- gaseous HfCl3(OtBu), name: (tert-butoxo)trichlorohafnium: ωB97M-V//ωB97X-D3(BJ) E(cation, optimized) − E(cation, neutral geometry) -0.83 eV
- gas-phase dissociation Ru(CO)4(PMe3) → Ru(CO)3(PMe3) + CO: PBE0-D3(BJ)//ωB97X-D3(BJ) (remark: not checked against measurements) ΔE_diss(0 K) 1.61 eV
- gas-phase reaction Ti(OEt)4 + HF → TiF(OEt)3 + EtOH: PBE0-D3(BJ) (remark: not checked against measurements; the reactants first form a complex; the barrier from the reactants' complex may be much higher) HTS − ΣH(separated reactants) at 298 K, one step -30.0 kJ mol⁻¹, ΔS^‡ of the elementary step at 298 K and 1 bar, vs. separated reactants -163 J/(mol K)
- (0001)-oriented β-Si3N4 with 6.0 NH2 and 6.0 NH surface species per nm², band of the bend of NH bonded to two Si (mixed with the umbrella of CH3 bonded to Si; one mode per cell) at the reacting site after the step N-H* + SiMe3(NMe2) → N-SiMe2(NMe2)* + CH4, 1.5 nm² cell: r2SCAN+rVV10 (remark: the product may have lower forms) weight of the assigned motion in the band 62 %
- gas-phase dissociative ionization e⁻ + MnMe(CO)2 → Mn(CO)2 + CH3⁺ + 2 e⁻: PBE0-D3(BJ)//ωB97X-D3(BJ) (remark: not checked against measurements) thermochemical threshold Eth(0 K) 12.03 eV
- Al3Sc (scandium trialuminide) (Pm-3m, no. 221), self-supporting film (orientation (111), thickness 0.71 nm), 3 atomic layers, with 3.5 F atoms/nm² adsorbed in an ordered layer on the top face, 300 K, current along [10-1], by projection on atomic spheres: DFT-r2SCAN ballistic conductance projected onto the F adsorbate, normalized to the total 1.2 %, layer-resolved ballistic conductance fraction (layer 1 from the top, mixed Al–Sc plane) 28.1 %, layer-resolved ballistic conductance fraction (layer 2 from the top, mixed Al–Sc plane) 39.2 %, layer-resolved ballistic conductance fraction (layer 3 from the top, mixed Al–Sc plane) 31.5 %
- c-[CH(O)CH2CH2CHCHCH2CH2CH]* + O* → c-[C(O)CH2CH2CHCHCH2CH2CH]* + OH* on Cu(111): optB88-vdW//rev-vdW-DF2 (remark: not checked against measurements) reaction energy for separately adsorbed reactants and products -0.83 eV
- amorphous SiBCN with 8 at.% H (Si28B24N54C8H10 model), one NH3 molecule, at one cell's bottleneck, in a ring of 4 Si, 5 B and 9 N atoms, centred 1.65 Å from the nearest atom of the undisturbed glass, closest contact N to H 1.84 Å, at the transition state: r2SCAN+rVV10 (remark: the glass is a bond-switching model; for the intact gas, which may also react with the glass; a lower path may be missing) net molecular charge (Bader) 0.00 e, largest bond distance within the molecule 1.021 Å, maximum displacement d_max of any glass atom 0.48 Å, glass strain energy 0.22 eV
- Al2Sc (Fd-3m, no. 227), aluminum-site vacancy (V_Al): r2SCAN + transition-state theory with r2SCAN vibrations (remark: this method missed its lab check on diffusion in compounds) log10 Dd (Dd in cm²/s, diffusivity of the defect itself, T = 300 °C) -7.7
- tetragonal (P42/nmc) phase of ZrO2 doped with Y on 6.25% of cation sites, with 1.56% of the O sites vacant for charge compensation, clamped to the polar phase's (001) plane at 0% biaxial strain, in its own lowest orientation, one quasi-random Zr30Y2O63 cell: r2SCAN+rVV10 (remark: not checked against measurements) calculated electronic band gap (counting any defect levels) 4.50 eV
- bare Mo(110), bis(ethylbenzene)molybdenum adsorbed on a full inhibitor layer of acetic acid (bound by AcOH → C2H3O* + O* + ½ H2; 3.9 per nm²), 1.54 nm² cell, gas at 10 Pa: transition-state theory on rev-vdW-DF2//r2SCAN+rVV10 (remark: not checked against measurements; its electronic state is in doubt; with estimated vibrations) log10 θeq of the intact molecule at 250 °C, neglecting reactions -4.8
- O3≡Si• dangling bond near the SiO2/Si0.5Ge0.5(001) interface, with the Si0.5Ge0.5 pseudomorphically strained to Si, 3.6 Å into the amorphous SiO2 from interface 2, total charge 0, reaction: Si• + HCl → Si-Cl + H: DFT-HSE06 (remark: one path at one site in one model; an end point may not be fully relaxed; not checked against measurements) forward energy barrier 0.40 eV, reverse reaction barrier 0.78 eV, total-energy change from initial to final state -0.38 eV
- hcp Ru(0001) with an ordered adlayer of one H atom per primitive surface cell, primitive surface cell: PBEsol + Boltzmann transport (remark: the same calculation in r2SCAN missed its lab check; the layer's order was imposed; the layer has no moiré or disorder to scatter from) diffusivity of surface scattering, 1 - p (0 if perfectly specular) 0.018, Δρ·d per surface, thick-film limit 0.13 μΩ cm nm
- ZrW2 (Fd-3m), r2SCAN structure: LAK areal ballistic conductance for transport normal to the (001) plane 0.421 ×10¹⁵ S/m², areal ballistic conductance for transport normal to the (110) plane 0.432 ×10¹⁵ S/m², areal ballistic conductance for transport normal to the (111) plane 0.434 ×10¹⁵ S/m²
- otherwise Cl-covered Ge(001)-2×1, reaction H* + H* → H2(g) (recombinative desorption) at the two atoms of one dimer (Ge-H and Ge-H), 2.56 nm² cell: transition-state theory on r2SCAN+rVV10 (remark: this method missed its lab check on barriers) log10(k/s⁻¹) at 300 °C -4.4, log10(k/s⁻¹) at 400 °C -1.7, log10(k/s⁻¹) at 500 °C 0.3
- the gas-phase dissociation ZrCpMe3⁺ → ZrCpMe2⁺ + CH3: ωB97M-V//ωB97X-D3(BJ) (remark: not checked against measurements) E_diss at 0 K 0.82 eV